Calculated properties

a-InGaZnO (In:Ga:Zn = 2:3:1), O atom (neighbours Ga at 1.90 Å (which has 6 O), Ga at 1.93 Å (5 O), In at 2.10 Å (6 O)), defect-free quenched configuration #2, spectral broadening 1 eV, measured ZnO peak used as the energy calibration standard by r2SCAN with a full core hole (remark: such values missed their lab check; a learned potential made the glass) => onset energy of the oxygen K-edge NEXAFS spectrum at the 0.25 Mb level 531.56 eV, center of mass of the O K-edge XAS spectrum between 528 and 548 eV 538.90 eV, O K-edge XAS peak position (1st of 4 peaks) 534.8 eV, O K-edge absorption peak energy (2nd of 4 peaks) 538.3 eV, O K-edge XAS peak energy E_peak (3rd of 4) 540.3 eV, position of the 4th of 4 absorption peaks at the O K edge 542.1 eV
amorphous indium-gallium oxide (1:1 In:Ga), O atom (neighbours Ga at 1.99 Å (which has 5 O), In at 2.15 Å (5 O), In at 2.18 Å (6 O), In at 2.45 Å (5 O); 2.8 Å from the defect) at an O vacancy (charge +2; the missing O was bonded to 3 In; nearest metals In at 2.7 Å, In at 2.7 Å, Ga at 2.8 Å, In at 2.9 Å and In at 3.2 Å), 1 eV broadening applied, energy calibrant: measured ZnO peak by LAK with a full core hole on r2SCAN geometries (remark: such values missed their lab check; a learned potential made the glass) => onset energy of the oxygen K-edge NEXAFS spectrum at the 0.25 Mb level 531.53 eV, center of mass of the O K-edge XAS spectrum between 528 and 548 eV 538.40 eV, O K-edge XAS peak position (1st of 3 peaks) 533.5 eV, O K-edge absorption peak energy (2nd of 3 peaks) 538.7 eV, O K-edge XAS peak energy E_peak (3rd of 3) 541.8 eV
amorphous In-Zn oxide (In:Zn = 1:3), O atom (neighbours Zn at 1.92 Å (which has 4 O), Zn at 1.98 Å (4 O), In at 2.05 Å (6 O), In at 2.10 Å (5 O)), defect-free, quenched sample 5, 1 eV broadening, energy scale calibrated to ZnO's measured peak by LAK with a full core hole on r2SCAN geometries (remark: such values missed their lab check; a learned potential made the glass) => onset energy of the oxygen K-edge NEXAFS spectrum at the 0.25 Mb level 531.90 eV, center of mass of the O K-edge XAS spectrum between 528 and 548 eV 538.97 eV, O K-edge XAS peak position (1st of 3 peaks) 533.7 eV, O K-edge absorption peak energy (2nd of 3 peaks) 540.1 eV, O K-edge XAS peak energy E_peak (3rd of 3) 546.4 eV
amorphous gallium-zinc oxide (5:1 Ga:Zn), O atom (neighbours Ga at 1.80 Å (which has 4 O), Ga at 1.82 Å (5 O), Zn at 2.09 Å (5 O); 3.04 Å from the defect) at an O vacancy (charge +2; the missing O was bonded to 3 Ga; nearest metals Ga at 2.6 Å, Ga at 2.7 Å, Ga at 2.8 Å, Ga at 3.0 Å and Ga at 3.4 Å), 1 eV broadening applied, energy calibrant: measured ZnO peak by LAK with a full core hole on r2SCAN geometries (remark: such values missed their lab check; a learned potential made the glass) => onset energy of the oxygen K-edge NEXAFS spectrum at the 0.25 Mb level 532.22 eV, center of mass of the O K-edge XAS spectrum between 528 and 548 eV 539.03 eV, O K-edge XAS peak position (1st of 2 peaks) 534.7 eV, O K-edge absorption peak energy (2nd of 2 peaks) 540.4 eV
a-InGaZnO (In:Ga:Zn = 3:1:1), O atom (neighbours Ga at 1.93 Å (which has 5 O), Zn at 2.08 Å (5 O), In at 2.18 Å (6 O), In at 2.34 Å (6 O)), defect-free quenched configuration #7, spectral broadening 1 eV, measured ZnO peak used as the energy calibration standard by LAK with a full core hole on r2SCAN geometries (remark: such values missed their lab check; a learned potential made the glass) => onset energy of the oxygen K-edge NEXAFS spectrum at the 0.25 Mb level 531.76 eV, center of mass of the O K-edge XAS spectrum between 528 and 548 eV 538.74 eV, O K-edge XAS peak position (1st of 5 peaks) 533.7 eV, O K-edge absorption peak energy (2nd of 5 peaks) 537.0 eV, O K-edge XAS peak energy E_peak (3rd of 5) 539.3 eV, position of the 4th of 5 absorption peaks at the O K edge 541.3 eV
amorphous In-Zn oxide (In:Zn = 2:1), O atom (of a hydroxyl; neighbours In at 2.23 Å (which has 5 O), In at 2.25 Å (5 O), In at 2.29 Å (6 O); H at 0.993 Å; 0.99 Å from the defect) at interstitial H (charge +1; as a hydroxyl; nearest metals Zn at 2.3 Å, In at 2.6 Å, In at 2.7 Å, In at 2.8 Å and In at 3.0 Å), 1 eV broadening, energy scale calibrated to ZnO's measured peak by r2SCAN with half a core hole (remark: such values missed their lab check; a learned potential made the glass) => onset energy of the oxygen K-edge NEXAFS spectrum at the 0.25 Mb level 533.23 eV, center of mass of the O K-edge XAS spectrum between 528 and 548 eV 540.04 eV, O K-edge XAS peak position (1st of 2 peaks) 534.8 eV, O K-edge absorption peak energy (2nd of 2 peaks) 541.0 eV
amorphous indium-zinc oxide (1:1 In:Zn), O atom (of a hydroxyl; neighbours Zn at 2.07 Å (which has 4 O), Zn at 2.07 Å (4 O), Zn at 2.07 Å (4 O); H at 0.987 Å; 0.99 Å from the defect) at interstitial H (charge +1; as a hydroxyl; nearest metals Zn at 2.3 Å, Zn at 2.3 Å, Zn at 2.6 Å, Zn at 2.9 Å and In at 3.0 Å), 1 eV broadening applied, energy calibrant: measured ZnO peak by r2SCAN with a full core hole (remark: such values missed their lab check; a learned potential made the glass) => onset energy of the oxygen K-edge NEXAFS spectrum at the 0.25 Mb level 533.68 eV, center of mass of the O K-edge XAS spectrum between 528 and 548 eV 539.36 eV, O K-edge XAS peak position (1st of 2 peaks) 538.0 eV, O K-edge absorption peak energy (2nd of 2 peaks) 544.0 eV
a-InGaZnO (In:Ga:Zn = 5:1:3), O atom (neighbours Zn at 1.89 Å (which has 4 O), Zn at 2.01 Å (4 O), Zn at 2.02 Å (4 O), In at 2.31 Å (5 O); 3.3 Å from the defect) at an O vacancy (charge +2; the missing O was bonded to 2 In and 2 Zn; nearest metals In at 2.1 Å, Zn at 2.4 Å, In at 2.5 Å, Zn at 2.7 Å and Zn at 2.9 Å), 1 eV broadening applied, energy calibrant: measured ZnO peak by r2SCAN with half a core hole (remark: such values missed their lab check; a learned potential made the glass; includes a lasting rearrangement of the glass) => onset energy of the oxygen K-edge NEXAFS spectrum at the 0.25 Mb level 531.60 eV, center of mass of the O K-edge XAS spectrum between 528 and 548 eV 538.77 eV, O K-edge XAS peak position (1st of 4 peaks) 533.7 eV, O K-edge absorption peak energy (2nd of 4 peaks) 536.8 eV, O K-edge XAS peak energy E_peak (3rd of 4) 541.2 eV, position of the 4th of 4 absorption peaks at the O K edge 546.4 eV
amorphous In-Ga oxide (In:Ga = 1:5), O atom (neighbours Ga at 1.87 Å (which has 5 O), Ga at 1.88 Å (4 O), Ga at 1.96 Å (4 O); 2.87 Å from the defect) at an O vacancy (charge +2; the missing O was bonded to 2 In and 2 Ga; nearest metals Ga at 2.0 Å, In at 2.4 Å, In at 3.0 Å, Ga at 3.1 Å and In at 3.3 Å), 1 eV broadening, energy scale calibrated to ZnO's measured peak by r2SCAN with a full core hole (remark: such values missed their lab check; a learned potential made the glass; includes a lasting rearrangement of the glass) => onset energy of the oxygen K-edge NEXAFS spectrum at the 0.25 Mb level 532.41 eV, center of mass of the O K-edge XAS spectrum between 528 and 548 eV 538.77 eV, O K-edge XAS peak position (1st of 3 peaks) 534.1 eV, O K-edge absorption peak energy (2nd of 3 peaks) 536.8 eV, O K-edge XAS peak energy E_peak (3rd of 3) 538.3 eV
amorphous indium-gallium oxide (2:1 In:Ga), O atom (neighbours Ga at 1.89 Å (which has 4 O), Ga at 1.95 Å (5 O), In at 2.11 Å (6 O)), defect-free quenched configuration #8, spectral broadening 1 eV, measured ZnO peak used as the energy calibration standard by LAK with a full core hole on r2SCAN geometries (remark: such values missed their lab check; a learned potential made the glass) => onset energy of the oxygen K-edge NEXAFS spectrum at the 0.25 Mb level 532.87 eV, center of mass of the O K-edge XAS spectrum between 528 and 548 eV 538.51 eV, O K-edge XAS peak position (1st of 2 peaks) 535.1 eV, O K-edge absorption peak energy (2nd of 2 peaks) 546.4 eV
amorphous In-Ga-Zn oxide (In:Ga:Zn = 1:2:1), O atom (neighbours Ga at 1.87 Å (which has 4 O), Zn at 1.92 Å (4 O), Zn at 1.97 Å (4 O), Zn at 2.06 Å (4 O)), defect-free, quenched sample 7, 1 eV broadening, energy scale calibrated to ZnO's measured peak by r2SCAN with half a core hole (remark: such values missed their lab check; a learned potential made the glass) => onset energy of the oxygen K-edge NEXAFS spectrum at the 0.25 Mb level 533.04 eV, center of mass of the O K-edge XAS spectrum between 528 and 548 eV 538.93 eV, O K-edge XAS peak position (1st of 2 peaks) 536.3 eV, O K-edge absorption peak energy (2nd of 2 peaks) 538.2 eV
a-InGaZnO (In:Ga:Zn = 1:4:1), O atom (neighbours Ga at 1.80 Å (which has 4 O), Ga at 1.85 Å (4 O), Ga at 1.93 Å (5 O)), defect-free quenched configuration #7, spectral broadening 1 eV, measured ZnO peak used as the energy calibration standard by r2SCAN with half a core hole (remark: such values missed their lab check; a learned potential made the glass) => onset energy of the oxygen K-edge NEXAFS spectrum at the 0.25 Mb level 533.54 eV, center of mass of the O K-edge XAS spectrum between 528 and 548 eV 539.42 eV, O K-edge XAS peak position (1st of 3 peaks) 536.9 eV, O K-edge absorption peak energy (2nd of 3 peaks) 540.5 eV, O K-edge XAS peak energy E_peak (3rd of 3) 543.6 eV
amorphous Ga-Zn oxide (Ga:Zn = 1:1), O atom (neighbours Ga at 1.83 Å (which has 4 O), Ga at 1.83 Å (4 O), Zn at 1.99 Å (4 O)), defect-free, quenched sample 4, 1 eV broadening, energy scale calibrated to ZnO's measured peak by r2SCAN with a full core hole (remark: such values missed their lab check; a learned potential made the glass) => onset energy of the oxygen K-edge NEXAFS spectrum at the 0.25 Mb level 532.66 eV, center of mass of the O K-edge XAS spectrum between 528 and 548 eV 538.92 eV, O K-edge XAS peak position (1st of 3 peaks) 535.6 eV, O K-edge absorption peak energy (2nd of 3 peaks) 539.2 eV, O K-edge XAS peak energy E_peak (3rd of 3) 544.2 eV
InGaZnO4 (amorphous, low density, 5.53 g/cm³), O atom (neighbours Ga at 1.82 Å (which has 4 O), Ga at 1.89 Å (4 O), Zn at 1.97 Å (4 O)), defect-free quenched configuration #7, spectral broadening 1 eV, measured ZnO peak used as the energy calibration standard by LAK with a full core hole on r2SCAN geometries (remark: such values missed their lab check; a learned potential made the glass) => onset energy of the oxygen K-edge NEXAFS spectrum at the 0.25 Mb level 532.65 eV, center of mass of the O K-edge XAS spectrum between 528 and 548 eV 538.52 eV, O K-edge absorption peak energy (single peak) 535.0 eV
amorphous gallium-zinc oxide (1:5 Ga:Zn), O atom (neighbours Zn at 1.96 Å (which has 4 O), Zn at 1.97 Å (3 O), Zn at 2.05 Å (4 O), Zn at 2.09 Å (4 O); 2.95 Å from the defect) at an O vacancy (charge 0; the missing O was bonded to 2 Ga and 1 Zn; nearest metals Ga at 1.6 Å, Ga at 1.8 Å, Zn at 2.5 Å, Zn at 3.0 Å and Zn at 3.4 Å), 1 eV broadening applied, energy calibrant: measured ZnO peak by LAK with a full core hole on r2SCAN geometries (remark: such values missed their lab check; a learned potential made the glass) => onset energy of the oxygen K-edge NEXAFS spectrum at the 0.25 Mb level 531.53 eV, center of mass of the O K-edge XAS spectrum between 528 and 548 eV 538.72 eV, O K-edge XAS peak position (1st of 4 peaks) 533.2 eV, O K-edge absorption peak energy (2nd of 4 peaks) 535.4 eV, O K-edge XAS peak energy E_peak (3rd of 4) 538.9 eV, position of the 4th of 4 absorption peaks at the O K edge 544.3 eV
amorphous indium-gallium oxide (1:2 In:Ga), O atom (neighbours Ga at 1.82 Å (which has 4 O), In at 2.12 Å (6 O), In at 2.15 Å (6 O)), defect-free quenched configuration #6, spectral broadening 1 eV, measured ZnO peak used as the energy calibration standard by r2SCAN with a full core hole (remark: such values missed their lab check; a learned potential made the glass) => onset energy of the oxygen K-edge NEXAFS spectrum at the 0.25 Mb level 531.76 eV, center of mass of the O K-edge XAS spectrum between 528 and 548 eV 538.82 eV, O K-edge XAS peak position (1st of 4 peaks) 533.6 eV, O K-edge absorption peak energy (2nd of 4 peaks) 537.8 eV, O K-edge XAS peak energy E_peak (3rd of 4) 541.2 eV, position of the 4th of 4 absorption peaks at the O K edge 543.5 eV
a-InGaZnO (In:Ga:Zn = 2:1:2), mean spectrum of 8 random O atoms, defect-free quenched configuration #7, spectral broadening 1 eV, measured ZnO peak used as the energy calibration standard by LAK with a full core hole on r2SCAN geometries (remark: such values missed their lab check; a learned potential made the glass) => onset energy of the oxygen K-edge NEXAFS spectrum at the 0.25 Mb level 531.83 eV, center of mass of the O K-edge XAS spectrum between 528 and 548 eV 538.49 eV, O K-edge XAS peak position (1st of 2 peaks) 535.0 eV, O K-edge absorption peak energy (2nd of 2 peaks) 538.7 eV
a-InGaZnO (In:Ga:Zn = 3:2:1), O atom (neighbours Zn at 1.98 Å (which has 4 O), In at 2.11 Å (6 O), In at 2.12 Å (5 O), Zn at 2.21 Å (5 O)), defect-free quenched configuration #6, spectral broadening 1 eV, measured ZnO peak used as the energy calibration standard by LAK with a full core hole on r2SCAN geometries (remark: such values missed their lab check; a learned potential made the glass) => onset energy of the oxygen K-edge NEXAFS spectrum at the 0.25 Mb level 531.22 eV, center of mass of the O K-edge XAS spectrum between 528 and 548 eV 538.51 eV, O K-edge XAS peak position (1st of 4 peaks) 532.6 eV, O K-edge absorption peak energy (2nd of 4 peaks) 537.6 eV, O K-edge XAS peak energy E_peak (3rd of 4) 541.8 eV, position of the 4th of 4 absorption peaks at the O K edge 543.7 eV
amorphous In-Ga-Zn oxide (In:Ga:Zn = 1:1:2), O atom (neighbours Zn at 1.86 Å (which has 4 O), Zn at 1.99 Å (4 O), Zn at 2.01 Å (4 O), Zn at 2.18 Å (5 O)), defect-free, quenched sample 6, 1 eV broadening, energy scale calibrated to ZnO's measured peak by LAK with a full core hole on r2SCAN geometries (remark: such values missed their lab check; a learned potential made the glass) => onset energy of the oxygen K-edge NEXAFS spectrum at the 0.25 Mb level 531.81 eV, center of mass of the O K-edge XAS spectrum between 528 and 548 eV 538.68 eV, O K-edge XAS peak position (1st of 3 peaks) 534.1 eV, O K-edge absorption peak energy (2nd of 3 peaks) 540.3 eV, O K-edge XAS peak energy E_peak (3rd of 3) 545.6 eV
amorphous In-Zn oxide (In:Zn = 1:2), O atom (neighbours Zn at 2.05 Å (which has 4 O), In at 2.19 Å (5 O), In at 2.22 Å (6 O), In at 2.30 Å (5 O), Zn at 2.33 Å (5 O)), defect-free, quenched sample 1, 1 eV broadening, energy scale calibrated to ZnO's measured peak by LAK with a full core hole on r2SCAN geometries (remark: such values missed their lab check; a learned potential made the glass) => onset energy of the oxygen K-edge NEXAFS spectrum at the 0.25 Mb level 531.56 eV, center of mass of the O K-edge XAS spectrum between 528 and 548 eV 538.52 eV, O K-edge XAS peak position (1st of 3 peaks) 533.7 eV, O K-edge absorption peak energy (2nd of 3 peaks) 539.1 eV, O K-edge XAS peak energy E_peak (3rd of 3) 541.0 eV